DFT results

formula	system	theory	remark	result
β-Si3N4(0001) slab with 6.0 NH2 and 6.0 NH surface sites per nm²	reaction N-H* + SiH3(NMe2) → N-SiH3* + HNMe2 (first ligand exchange), simulation cell of area 1.50 nm²	r2SCAN+rVV10	-	zero-point correction to the activation barrier (from the adsorbed state) -0.08 eV; zero-point correction to the transition-state energy (relative to the separated reactants) -0.05 eV; zero-point correction to the adsorption energy before reaction 0.03 eV; zero-point correction to the reaction energy (from the separated reactants to the separated products) 0.02 eV
amorphous HfO2 with 6.7 F/nm²	ligand transfer F* + Al(CH3)3 → CH3* + AlF(CH3)2, which hands CH3 to a top Hf atom (originally bonded to 5 F and 1 O), cell area 1.19 nm²	r2SCAN+rVV10	one patch of a glass that a learned potential made; the surface is metastable, as it has a lower form	zero-point correction to the activation barrier (from the adsorbed state) -0.02 eV; zero-point correction to the transition-state energy (relative to the separated reactants) 0.06 eV; zero-point correction to the adsorption energy before reaction 0.08 eV; zero-point correction to the reaction energy (from the separated reactants to the separated products) 0.01 eV
NH2/H-terminated Si(100)-(2×1) (one of each per dimer, all NH2 on one side of the row)	etch step (*Si)2(*SiH)Si(NH2) + HF(g) + H2O(g) → (*Si)(*SiH)SiF(NH2) + *SiH + H2O(g) (HF breaking the Si-Si back bond, with H2O as the proton's relay), in-plane cell area of 1.18 nm²	r2SCAN+rVV10	-	zero-point correction to the activation barrier (from the adsorbed state) -0.21 eV; zero-point correction to the transition-state energy (relative to the separated reactants) -0.02 eV; zero-point correction to the co-adsorption energy of both molecules before reaction 0.19 eV; zero-point correction to the reaction energy (from the separated reactants to the separated products) 0.03 eV
amorphous SiO2 with 2.1 OSiMe3 and 2.1 OH per nm²	etch step (*O)3Si(OH) + H2O(g) → (*O)2Si(OH)2 + *OH (H2O breaking the Si-O back bond), at the Si that starts bonded to O at 1.60, O at 1.61, O at 1.62 and O at 1.65 Å, whose 1.65 Å bond breaks, 1.45 nm² cell	r2SCAN+rVV10	one patch of a glass that a learned potential made; one site of one small amorphous model	zero-point correction to the activation barrier (from the adsorbed state) -0.05 eV; zero-point correction to the transition-state energy (relative to the separated reactants) 0.04 eV; zero-point correction to the adsorption energy before reaction 0.09 eV; zero-point correction to the reaction energy (from the separated reactants to the product) 0.09 eV
clean Ge(001)-2×1	reaction C2H2(g) → C2H2* (addition to dangling bonds; one C atom bonds to each site) at neighbouring atoms of two dimers in one row (bare Ge and bare Ge), 2.56 nm² cell	r2SCAN+rVV10	-	zero-point correction to the activation barrier (from the adsorbed state) -0.01 eV; zero-point correction to the transition-state energy (relative to the separated reactants) 0.01 eV; zero-point correction to the adsorption energy before reaction 0.02 eV; zero-point correction to the reaction energy (from the separated reactants to the product) 0.10 eV
4H-SiC(0001), with one OH on each top Si atom	etch step (*C)3Si(OH) + H2O(g) → (*C)2Si(OH)2 + *CH (H2O breaking the Si-C back bond), 0.98 nm² cell	r2SCAN+rVV10	on the hexagonally stacked one of this polytype's two terraces; the saddle covers only a later part of the step	zero-point correction to the activation barrier (from the adsorbed state) -0.09 eV; zero-point correction to the transition-state energy (relative to the separated reactants) 0.02 eV
otherwise clean GaAs(110)	reaction AsH3(g) + CH3* → AsH2* + CH4(g) (exchange with a surface group; the molecule's H atom bonds to the surface group's C atom, and the rest of the molecule stays on the surface) at a surface Ga atom, a neighbouring As bears H, 1.35 nm² cell	r2SCAN+rVV10	-	zero-point correction to the activation barrier (from the adsorbed state) -0.08 eV; zero-point correction to the transition-state energy (relative to the separated reactants) -0.02 eV; zero-point correction to the adsorption energy before reaction 0.06 eV; zero-point correction to the reaction energy (from the separated reactants to the separated products) 0.07 eV
Rh(111) with 6.0×10¹⁴ Cl/cm² on its terrace	etch step *RhCl + *Cl → RhCl2(g) (the Rh is an adatom, and takes Cl from the terrace), cell area 0.99 nm²	r2SCAN+rVV10	other bonds change too; r2SCAN+rVV10's magnetism here may be an artefact	zero-point correction to the activation barrier (from the start of the path) -0.02 eV
bare Re(0001)	etch step SF6(g) → 3 F (each on 1 Re) + SF3 (near the surface, with no covalent bond to it), where the SF3 is held as a cation (SF6 breaking its S-F bond), 1.05 nm² cell	r2SCAN+rVV10	-	zero-point correction to the activation barrier (from the adsorbed state) -0.12 eV; zero-point correction to the transition-state energy (relative to the separated reactants) -0.12 eV; zero-point correction to the adsorption energy before reaction 0 eV; zero-point correction to the reaction energy (from the separated reactants to the product) -0.17 eV
otherwise H-covered Si(001)-2×1 with rebonded SB steps	reaction Br* + H* → HBr(g) (recombinative desorption) at the two atoms of the upper terrace's last dimer (Ge-Br and Ge-H), 4.73 nm² cell	r2SCAN+rVV10	the saddle may be that of another motion	zero-point correction to the activation barrier -0.05 eV
fluorinated α-Al2O3(0001) with 15.3 F/nm²	ligand transfer F* + Si(CH3)3(NMe2) → NMe2* + SiF(CH3)3, which hands NMe2 to a top Al atom (originally bonded to 3 O and 3 F), cell area 1.37 nm²	r2SCAN+rVV10	-	zero-point correction to the activation barrier (from the adsorbed state) -0.03 eV; zero-point correction to the transition-state energy (relative to the separated reactants) -0.03 eV; zero-point correction to the adsorption energy before reaction 0 eV
a-InGaZnO4 surface, OH coverage 6.9 nm⁻²	reaction O-H* + O-SiH2Cl* → (O)2SiH2* + HCl (later ligand exchange; following O-H* + SiH2Cl2 → O-SiH2Cl* + HCl; the grafted Si is bonded to one O of the surface), surface supercell of 1.16 nm²	r2SCAN+rVV10	one patch of a glass that a learned potential made	zero-point correction to the activation barrier 0.03 eV